Simulation summary

HSE06 predicts that Ca2MnTa2O8 (space group C2/c) has a theoretical band-gap energy of 4.42 eV.
r2SCAN+rVV10 gives Ba4As2Te (space group I4_1/amd) a formation energy per atom of -1.49 eV per atom.
r²SCAN gives GaRhMoO6 (space group P4_2nm) a Mo 4d electron count per atom (filled states) of 3.3, an occupied Mo 4d band centre relative to the VBM of -5.45 eV, an O 2p electron count per atom (filled states) of 4.8 and an occupied O 2p band centre relative to the VBM of -4.09 eV.
r²SCAN gives Sc2ZrSe4 (space group C2/m) a mean Bader basin volume V_Bader of Sc of 11.1 Å3, a mean Bader basin volume V_Bader of Zr of 15.0 Å3 and a mean Bader basin volume V_Bader of Se of 31.6 Å3.
r²SCAN predicts that La5CoIn2 (space group Pbam) has a single-crystal elastic constant C11 of 41.4 GPa, a single-crystal elastic constant C12 of 35.8 GPa, a single-crystal elastic constant C13 of 32.7 GPa, a single-crystal elastic constant C22 of 62.1 GPa, a single-crystal elastic constant C23 of 33.5 GPa and a single-crystal elastic constant C33 of 66.0 GPa.
r2SCAN+rVV10 predicts that In2Te2S (space group I4_1md) has an electron density-of-states effective mass of 0.29 m₀, an effective density of states in the conduction band at room temperature of 3.9e+18 cm⁻³, an energy offset of the second conduction band from the first of 0.15 eV, an effective mass of holes of 0.44 m₀, a density-of-states mass md* for holes of 1.7 m₀ and a Nv at room temperature of 5.4e+19 cm⁻³.
r2SCAN shifted to the HSE06 gap gives Cu2SiO3 (space group Cmc2_1) an absorption threshold for vertical transitions at α = 1 μm⁻¹ of 3.76 eV, a theoretical excess of the optical onset over the energy gap of 0.79 eV, an absorption threshold for vertical transitions at α = 10 μm⁻¹ of 4.95 eV, a direct absorption coefficient at 589 nm of 0.00 per μm and an ideal solar cell efficiency for a 0.5 μm thick absorber with direct absorption only of 1.2 %.
r2SCAN+rVV10 gives CsSnSbI6 (space group P312) a shortest Sb–I bond length of 3.04 Å, a shortest Sn–I bond length of 3.17 Å and a shortest Cs–I bond length of 3.74 Å.
HSE06 predicts that AgMnAs2O7 (space group C2) has a size of the largest magnetic moment inside any manganese atomic sphere of 3.40 Bohr magnetons.
r²SCAN gives ScPd4Ag3 (space group I4/mmm) a perceptual lightness L* of 81, a redness (a*) of 0.00, a color parameter b* of 1 and a CIELAB chroma C* of 1.
r2SCAN with spin–orbit coupling predicts that FrNbF6 (space group P42/mcm) has a spin-orbit-induced spin splitting in the valence band of 0.00 meV, a VB spin-splitting coefficient α of 0.00 eV Å, a conduction-electron spin splitting of 0.00 meV and a conduction band spin splitting parameter αc of 0.00 eV Å.
r²SCAN gives LaScS2 (space group R-3m) a ρλ along the worst axis of 14.2 ×10⁻¹⁶ Ω m².
r²SCAN gives La3PdN (space group Pnma) a real part ε1 of the complex permittivity for 633 nm light of -2.6 and a dielectric loss factor ε″ at 633 nm wavelength of 11.
r2SCAN+rVV10 gives C12H9FOS2 (space group P2_1) an effective electron mass at 2° to the a direction of 2.3 m₀, an effective mass of electrons along the crystallographic b axis of 15 m₀ and an electron effective mass at 2° from the normal to the ab plane of 24 m₀.
r²SCAN predicts that Sc3Au4Ga2 (space group C2/m) has a Vzz at the Ga nucleus of 12.9 ×10²¹ V/m², an EFG asymmetry parameter η at the Ga site of 0.14, a Ga quadrupolar coupling constant CQ (absolute value) of 53.3 MHz and a highest-frequency Ga NQR line of 26.7 MHz.
r²SCAN gives Ta4Ir5Ga (space group Pmmm) a density of states at the Fermi level with spin-orbit coupling of 0.67 per eV per atom.